CaYPTe (space group No. 160), constrained to the CaLaPTe lattice by DFT (PBEsol) → C33 74.89 GPa, C44 31.80 GPa, ν_VRH 0.189, aggregate compressional wave velocity VP 4.452 km s⁻¹, vt (polycrystal) 2.756 km s⁻¹, θD^el 295.0 K
BaPbF₆ (barium hexafluoroplumbate(IV)) (space group No. 148) by r2SCAN meta-GGA → C33 117.5 GPa, C44 15.50 GPa, aggregate compressional wave velocity VP 3.481 km s⁻¹, vt (polycrystal) 1.963 km s⁻¹, θD^el 263.9 K
PdCo₂PtGe₂ (space group No. 156) by DFT (PBEsol) → C33 174.8 GPa, C44 45.76 GPa, ν_VRH 0.394, aggregate compressional wave velocity VP 4.522 km s⁻¹, vt (polycrystal) 1.894 km s⁻¹, θD^el 269.2 K
Zr3TiC2Ge2 (space group P3m1) by r2SCAN meta-GGA → C33 268.8 GPa, C44 103.8 GPa, ν_VRH 0.249, aggregate compressional wave velocity VP 6.537 km s⁻¹, vt (polycrystal) 3.778 km s⁻¹, θD^el 498.0 K